Computed values

DFT (PBEsol) gives MgTiO3 [C2/c] a ⟨d⟩ from the Ti site to its 4 NNs of 1.826 angstrom.

DFT (PBE) predicts that TiSi3O8 [C2] has a ⟨d⟩ from the Ti site to its 4 NNs of 1.812 angstrom.

DFT (PBEsol) predicts that TiSi2O6 [C222] (on the lattice of GeSi2O6) (remark: doubtful) has a ⟨d⟩ from the Ti site to its 4 NNs of 1.775 angstrom.

DFT (PBE) predicts that TiSiO4 [C2] (remark: doubtful) has a ⟨d⟩ from the Ti site to its 4 NNs of 1.813 angstrom.